Simulation summary

Task: estimate the DFT (PBEsol) result for TiTa2MoO6 (space group R3).
Answer: calculated density 9.122 g cm⁻³, average nearest-neighbor distance 2.039 Å, lattice constant a 4.893 Å, c 15.85 Å and avg. NN distance at the Ta site (6 neighbors) 2.088 Å